Calculated properties

| Formula | Space group | System | Functional | Remark | Result |
|---|---|---|---|---|---|
| monoclinic ZrO₂ | - | N substituting for O next to Sc substituting for Zr, charge -1, spin 1/2, on the O site with 4 Zr at a mean 2.21 Å, about C1 symmetry, nucleus: O with 3 Zr at 2.13 to 2.25 Å and 1 Sc at 2.20 Å, 2.75 Å from the atom with the most spin | PBEsol on HSE06 geometries | this charge is never the stable one | isotropic ¹⁷O hyperfine coupling a -7.88 MHz; axial ¹⁷O hyperfine coupling b (A∥ = a + 2b) -6.42 MHz; quadrupole coupling eQVzz/h of ¹⁷O -0.76 MHz; net spin on the atom (in its Voronoi cell) 0.039 electrons |
| cubic In₂O₃ | - | F substituting for O next to Zn substituting for In, charge +1, spin 1/2, on the In site with 6 O at a mean 2.19 Å, about C1 symmetry, nucleus: In with 6 O at 2.12 to 2.39 Å, 4.78 Å from the atom with the most spin | PBEsol on HSE06 geometries | - | quadrupole coupling eQVzz/h of ¹¹⁵In -106 MHz; net spin on the atom (in its Voronoi cell) -0.001 electrons |
| a-Al₂O₃ on a-InGa₃Zn₂O₈ | - | O atom (bonded to 1 S at 1.67 Å and 2 Al at 1.93 to 1.99 Å; bonded to the added S; 0.1 Å into the amorphous InGa3Zn2O8 from the interface) at an O vacancy with added S (charge +2; 1.4 Å into the amorphous InGa3Zn2O8 from the interface) in a stack | PBEsol ΔSCF on HSE06 geometries | atoms' shifts narrowly missed their lab check; one small model of the interface; includes a wider rearrangement of the stack; an unsure alignment; atoms move off their sites | core-level O 1s binding-energy shift (relative to the mean line inside the amorphous InGa3Zn2O8 without the defect) 1.87 eV; initial-state part of the O 1s shift (relative to the mean line inside the amorphous InGa3Zn2O8 without the defect) 1.43 eV; final-state (screening) part of the O 1s shift (relative to the mean line inside the amorphous InGa3Zn2O8 without the defect) 0.44 eV |
| V_P-O complex near the interface of Al₂O₃ on In-terminated InP(001) | - | 2.0 Å from interface 1 into the InP, whose upper (001) face is cation-terminated and abuts Al₂O₃ | r²SCAN | one site in one model; includes a wider rearrangement of the stack; not checked against measurements | passivation reaction energy (negative if exothermic) exchanging atoms with O2 molecules (Fermi level at mid-gap of InP) -2.82 eV; passivation reaction energy (negative if exothermic) from H2O, releasing H2 (Fermi level at mid-gap of InP) -0.33 eV |
| atomic F adsorbed on Si-terminated MnP-type RhSi(011) (axes b < a < c) precovered with 15.2 Si per nm² | - | 1.58 nm² cell | RPBE//rev-vdW-DF2 | the same calculation in rev-vdW-DF2 missed its lab check on clean surfaces | adsorption energy (negative if bound) -5.10 eV; change in adsorption energy from the clean surface (positive if weaker) -0.01 eV |
| monoclinic HfO2 | P21/c | Ca on Hf's site next to a vacancy of O, in its lowest form at each charge | HSE06 | its two charges lie on unlike sites or axes; not checked against measurements | transition level above valence band (-1/-2) 4.94 eV; pressure coefficient of the transition level's height above the valence band (-1/-2) 4 meV/GPa; pressure coefficient of the transition level's depth below the conduction band (-1/-2) -4 meV/GPa |
| SiC | P63mc | Mo on Si's site at the C core of the basal 90° Shockley partial, 4H polytype, Burgers vector 1/3⟨1-100⟩, line along ⟨11-20⟩, glide plane (0001), core structure: glide set, with the single-period reconstruction, one defect per 12.3 Å of line | r²SCAN | not checked against measurements | transition level above the bulk valence band (0/-1, at the core) 1.91 eV; transition level above the bulk valence band (+2/+1, in the bulk) 0.33 eV; transition level above the bulk valence band (+1/0, in the bulk) 0.88 eV |
| CoSi | P213 | B20 structure, in tension along [111], other stresses relaxed | PBEsol | not checked against measurements | engineering tensile strain at the peak stress 25 % |
| TiO₂(001) (anatase, hydroxylated, terminal OH at 4.7 nm⁻²) | - | F atom (bonded to Si, and to Ti of the surface; one of 2 alike) of intact adsorbed SiF4, at a coverage of 0.78/nm² | r²SCAN+rVV10 | the real surface's full reconstruction is left out | bond length F-Si 1.73 Å; bond length F-Ti (to the surface) 2.18 Å; height above the adsorbate-free surface's top heavy atom 0.5 Å |
| gallium zinc oxide (amorphous, 5 Ga per 1 Zn) | - | O atom (bonded to 3 Ga at 1.86 to 2.12 Å), defect-free, melt-quenched sample 8 | r²SCAN | such values missed their lab check; a learned potential made the glass | quadrupole coupling C_Q of ¹⁷O 5.99 MHz; field-gradient asymmetry η 0.66 |
| α-cristobalite SiO2(101) with 4.9 single silanols per nm² | - | band of the O-H stretch of weakly hydrogen-bonded OH bonded to Si (the higher in wavenumber of 2 such; 2 modes per cell) at the reacting site before the step O-H* + Mo(NMe2)4 → O-Mo(NMe2)3* + HNMe2, 1.6 nm² cell | rev-vdW-DF2 | such values missed their lab check in r2SCAN+rVV10 | harmonic wavenumber (intensity-weighted mean) 3623 cm-1 |
| hydroxylated wurtzite ZnO(0001), with 5.6 bridging OH per nm² | - | reaction O-ZnMe* + H2O → O-Zn(OH)* + CH4 (co-reactant's ligand exchange; following O-H* + ZnMe2 → O-ZnMe* + CH4; the grafted Zn is bonded to one O and one OH of the surface), 1.08 nm² cell | r²SCAN+rVV10 | the polar slab has an unscreened field | zero-point correction to the activation barrier (from the adsorbed state) -0.14 eV; zero-point correction to the transition-state energy (relative to the separated reactants) -0.01 eV; zero-point correction to the adsorption energy before reaction 0.13 eV; zero-point correction to the reaction energy (from the separated reactants to the separated products) 0.08 eV |
| ZrHfO₄ | #65 | Ar interstitial defect, chemical potentials referenced to the elemental phases | HSE06 | a lower state may be missing; the guest may have taken a host atom's site; not checked against measurements | formation energy with Fermi level at valence band top (charge +2) 2.88 eV |
| reaction Ti(CH3)Cl3* → TiCl3* + CH3* on Al-terminated γ-TiAl(110) precovered with 3.7 CH3CH(CH2)CH3 per nm² | - | 1.37 nm² of surface per periodic cell | rev-vdW-DF2 | the saddle has no imaginary mode on a rigid slab; the layer rearranges into a higher form than its reference, and a lower one may exist; may include a further rebuilding of the surface | Ti-C distance in the transition state (breaking bond) 3.62 Å; net Bader charge on the adsorbate in the transition state -1.39 e; zero-point correction to the forward barrier -0.02 eV |
| ScAl₃ | #221 | Cd substituting for Al | r²SCAN | - | Bader charge of Cd -0.93 e; magnetic moment of Cd 0 μB; shortest Cd-Al distance 2.91 Å; shortest Cd-Sc distance 2.94 Å |
| AlTa₂C | #194 | B bound to the Ta vacancy, B neighbors: 2 Al + 4 Ta, one Al relocated (Al site → Ta site), incl. vacancy formation energy, μ(B) from B₂H₆ (reactant) and H₂ (product), μ(Ta) from elemental Ta | r²SCAN | not checked against measurements; a site further from the vacancy may bind it more | solution energy (without zero-point energy) 4.34 eV; solution energy (with zero-point energy) 3.95 eV |